compound; symmetry; functional; remark; calculated electronic band gap [eV]
monoclinic Ca2AlRuO6; C2/m; hybrid DFT (HSE06); -; 2.51
cubic MoO2; Fm-3m; hybrid DFT (HSE06); -; 2.62
SrAgTeF; P4/nmm; hybrid DFT (HSE06); -; 2.22
tetragonal Ta4Nb3W; P4/mmm; DFT (r2SCAN); -; 0.00
monoclinic C17H16O4S2; C2/c; r2SCAN+rVV10; -; 2.92
SrP3N6H; P21/c; hybrid DFT (HSE06); -; 5.86
trigonal KHgScCl6; P-31c; r2SCAN+rVV10; -; 3.19
triclinic BaTi6O13; P-1; GW (G0W0@r2SCAN); -; 4.48
CsAgThSe3; Cmcm; hybrid DFT (HSE06); -; 2.78
monoclinic ZrAs2O7; P2_1/c; hybrid DFT (HSE06); -; 6.12
monoclinic RbTlMnCl4; P2_1/m; hybrid DFT (HSE06); -; 5.07
monoclinic MnPtCu4; C2/m; DFT (r2SCAN); -; 0.00
monoclinic SrCuCrS3; P2_1/m; hybrid DFT (HSE06); -; 1.48
triclinic K2CuCr2O8·2H2O; P-1; hybrid DFT (HSE06); -; 3.81
tetragonal La4Zn3Si; P4/mmm; DFT (r2SCAN); -; 0.00
tetragonal CaZn2AlSi; I-4m2; DFT (r2SCAN); -; 0.00
FeTi3Sb2(PO4)6; R3; hybrid DFT (HSE06); -; 1.83
Mn3Cr2Sb(PO4)6; P1; r2SCAN+U; -; 0.33
orthorhombic PbOsO4; Cmcm; hybrid DFT (HSE06); -; 0.00
Pb2P2O7; P-1; hybrid DFT (HSE06); -; 5.09
monoclinic Tl2TmYSe4; P2/m; hybrid DFT (HSE06); 4f levels left out; 1.62
cubic TiPtAuAl; F-43m; hybrid DFT (HSE06); -; 0.00
rhombohedral MgIn2SnO6; R3; hybrid DFT (HSE06); -; 3.45
triclinic Sr2NiIrO6; P1; hybrid DFT (HSE06); -; 1.97